First-principles data

- tetragonal CaAg2Se4 (space group I4_1/a): DFT (PBEsol) formation energy per atom -0.50 eV per atom
- orthorhombic Cd2Zn3S4Se (space group Imm2): DFT-LDA formation energy per atom -0.75 eV per atom
- hexagonal ZrVN2 (space group P-6): optB86b-vdW formation energy per atom -1.36 eV per atom
- InGa5Te4 (space group Cm): MACE-MPA-0 (machine-learned potential) formation energy per atom -0.23 eV per atom
- tetragonal Cu2TlBSe4 (space group I-4): SevenNet-0 (machine-learned potential) formation energy per atom -0.17 eV per atom
- orthorhombic Pd5Hg (space group Cmmm): r2SCAN meta-GGA formation energy per atom -0.12 eV per atom
- tetragonal WRu2Pt (space group P4/mmm): DFT (PBEsol) formation energy per atom -0.18 eV per atom
- tetragonal VMnCd (space group I4mm): RPA@r²SCAN formation energy per atom 0.11 eV per atom